First-principles data

Task: estimate the DFT-PBEsol result for Au2CuSnTe4 (space group I-42m).
Answer: E$_{f}$ -0.1 eV/atom